First-principles data

[r²SCAN] 2H-WSe2, H_{i}–Cl_{Se}, 2H polytype, at the measured lattice, charge 0: mean QTAIM charge q(Se) of 2 atoms 3.9 Å from the centre of the defect = -0.53 e, mean QTAIM charge q(W) of 2 atoms 4.0 Å from the centre of the defect = 1.07 e, mean QTAIM charge q(Se) of 2 atoms 4.6 Å from the centre of the defect = -0.56 e, mean QTAIM charge q(Se) of 2 atoms 4.7 Å from the centre of the defect = -0.52 e, Bader effective charge of an individual W atom at a distance of 5.1 Å from the defect center = 1.07 e